Calculations on the etch step (*O)3SiF + HCl(g) → (*O)2SiClF + *OH (HCl breaking the Si-O back bond; once the site has reacted with 1 HF) on bare α-quartz SiO2(0001) closed by siloxane bridges (computational cell spanning 1.44 nm² in the surface plane) with RPBE//r2SCAN+rVV10 (remark: r2SCAN+rVV10 missed its lab check on barriers) yield an E_a (from the adsorbed state) of 1.44 eV, an energy of the transition state with respect to the infinitely separated reactants of 1.49 eV, an E_a,rev of 0.41 eV and a ΔE‡_overall (maximum of E_j − E_i with state j after state i) of 1.49 eV.
Calculations on a C atom (in C11H22HfN3; bonded to 2 C and Hf, and to Si of the surface) of reacted HfCp(NMe2)3 (split into C11H22HfN3 (on N and Si) and H (on N)) on bare β-Si3N4(0001) (coverage 0.67 per nm²) with r2SCAN ΔSCF on r2SCAN+rVV10 geometries (remark: not checked against measurements; the surface is metastable, as it has a lower form; other products may be lower) yield a ΔE_B(C 1s) vs. C bonded to H, 2 C and Hf in HfCp(NMe2)3(g) of -0.27 eV, an initial-state part of the C 1s shift (relative to C bonded to H, 2 C and Hf in gaseous HfCp(NMe2)3) of 1.03 eV and a final-state relaxation contribution to the C 1s core-level shift, referenced to C bonded to H, 2 C and Hf in the free HfCp(NMe2)3 molecule of -1.30 eV.
With DFT-r2SCAN, we obtain for polar Pca2₁ HfO2 with cation-site fractions of 9.38% Ga and 9.38% V (cell and ions relaxed to zero stress, single Hf26Ga3V3O64 SQS cell) (remark: not checked against measurements) an average ion-clamped dielectric constant ε_∞ of 4.95.
Calculations on thermal ALD of ZrSi2 on Si-terminated ZrSi2(021) (axes c < a < b) from ZrCpCl3, then SiHCl3, then H2 (doses: 10 Pa for 2 s then 100 Pa for 10 s then 100 Pa for 10 s, with 5 s purges) with a mean-field microkinetic model on rev-vdW-DF2 (worse than guessing on published processes) (remark: this model missed its lab check; the model has no sink for the precursor's carbon, so any that stays limits growth; some by-products' volatility is assumed; saturation is unsure, as dense layers rebuild the surface; no growth of ZrSi2, with solid ZrCl3 favoured; that may be false, as this functional puts deposition too far uphill) yield a net Si atom uptake per ALD cycle at 100 °C of 0.00 atoms/nm², a net Zr atom uptake per ALD cycle at 100 °C of 0.00 atoms/nm², a net Si atom uptake per ALD cycle at 200 °C of -0.12 atoms/nm² and a net Zr atom uptake per ALD cycle at 200 °C of -0.062 atoms/nm².
With r2SCAN+rVV10//rev-vdW-DF2, we obtain for MoOCl3(a) → MoOCl2(a) + Cl(a) on the Si-terminated (110) face of Mo5Si3 (remark: this method puts whole depositions too far uphill; a bond is so stretched that an adsorbate may be little more than its pieces) an energy change of the surface reaction, each species adsorbed on its own of -0.80 eV.
Calculations on a threefold-coordinated Ge atom bonded to three Si atoms near the interface of strain-relaxed Si0.75Ge0.25(001) with SiO2 (0.5 Å into the Si0.75Ge0.25 from interface 2, total charge 0, reaction: Ge• + HF → Ge-F + H) with DFT-HSE06 (remark: one path at one site in one model; the released atom ends up bonded, not free; not checked against measurements) yield an energy change from the isolated neutral dangling bond and gaseous HF to the initial state of 0.02 eV and an E_TS − E(DB⁰) − E(HF, gas) of 1.34 eV.
With TASK, we obtain for O-site N near the a-Al2O3/a-InGa3Zn2O8 interface (z = 0.2 Å into amorphous InGa3Zn2O8, with z = 0 at interface 1) (remark: one site in one model; the glass itself may hold the carrier; includes a wider rearrangement of the stack; the same calculation in HSE06 missed its lab check) a (+2/0) charge transition level above the VBM of amorphous InGa3Zn2O8 of 0.90 eV.
Calculations on one P atom captured by the Si monovacancy in Mo3Si (trimolybdenum silicide) (Pm-3n, no. 223) (P coordinated by 12 Mo) with DFT-r2SCAN yield a partial charge on phosphorus from Bader analysis of -1.11 e and a P Bader volume of 15.8 Å3.
Calculations on N on O's site in hexagonal La2O3 (P-3m1) (net spin 1 μB at charge +4 and 2 μB at charge +3, in a metastable form at charge +4) with DFT-HSE06 (remark: may be a broken-symmetry spin state; one charge is never the lowest (negative U); such energies were too low in their lab check) yield a vertical emission energy for radiative electron capture at charge state +4 of 3.99 eV.
With ωB97M-V/SMD//B3LYP-D4, we obtain for H2O2 oxidation of the Si–H bond of the Si model cluster Si(SiH3)3–H in water (one-step oxidation, [etchant] = 1 M, 3 extra explicit H2O) (remark: this method missed its lab check) a contribution of the gas-phase electronic energy to Δ‡G at T = 25 °C of 73.9 kJ mol⁻¹, a solvation contribution to the Gibbs free energy of activation (implicit solvent, 25 °C) of 29.4 kJ mol⁻¹, a ZPE correction to the activation free energy at 25 °C of -5.3 kJ mol⁻¹, a thermal enthalpy term ΔH‡_therm of the Gibbs energy of activation at 25 °C of 2.2 kJ mol⁻¹ and an entropy term (-TΔS) of the free energy barrier at 25 °C of 47.2 kJ mol⁻¹.
With DD-PBE0 + transition-state theory with r2SCAN prefactors, we obtain for hydrogen interstitial (H_i) in a-In-W-Zn-O with In:W:Zn = 3:1:2 (155-atom supercell, sample 6) (remark: a learned potential made the glass; the activation energy is too high, to judge by measurements on In-Ga-Zn oxides) an E_a of defect diffusion in charge state +1, 100–400 °C of 1.17 eV and a base-10 logarithm of the diffusivity prefactor D_0 in cm²/s in the +1 charge state, 100–400 °C of -1.3.
With ωB97X-D3(BJ), we obtain for the gas-phase addition pathway from WOF4 + H2S to W(OH)(SH)F4 a W Hirshfeld charge (first reactant) of 1.01 e, an internuclear distance of the reacting H–S bond in the second reactant of 1.34 Å and a Mayer bond order in reactant 2 of the H–S bond involved in the reaction of 0.99.
With DFT-r2SCAN, we obtain for Zn at the N position in Ti2N (dititanium nitride) (P4_2/mnm, no. 136) (rich limits from the elemental reference phases or the onset of spontaneous vacancy formation, neglecting secondary compound phases) (remark: not checked against measurements) a solution energy of Zn under Ti-rich conditions, relative to bulk Zn of 3.00 eV and a solution energy of Zn under N-rich conditions, relative to bulk Zn of 7.41 eV.
With LDA on r2SCAN+rVV10 geometries, we obtain for a shorted MIM capacitor with a wurtzite GaN(0001) layer and SrRuO3(001) electrodes (RuO2 termination) (single domain, 8 cation planes thick, cubic perovskite SrRuO3 strained to the film's lattice) (remark: the same calculation in r2SCAN+rVV10 missed its lab check; an electrode reconstructed; an interface reacted; a band edge may be pinned at the Fermi level; includes any change in the interface's bonding) a Δφ_Bn on switching P from pointing toward the electrode to pointing away from it of 1.09 eV.
Calculations on the reaction MoBr4(g) + 12 SiH2Cl2(g) → MoSi2(s) + 8 SiHCl3(g) + 2 SiBr2(g) + 8 H2(g), per MoBr4 consumed with ωB97M-V with measured sublimation enthalpies and rev-vdW-DF2's formation energy of the solid (remark: this method missed its lab check) yield a ΔH_r at 298 K of -2.55 eV.
Calculations on Co_Pd in free-standing monolayer penta-PdS2 with rev-vdW-DF2 (remark: a lower bound, as the guest's own compounds aren't counted; not checked against measurements) yield a neutral defect formation energy under S-rich conditions, with μ_Co referenced to hcp Co of -0.08 eV and a neutral defect formation energy under Pd-rich conditions, with μ_Co referenced to hcp Co of 0.50 eV.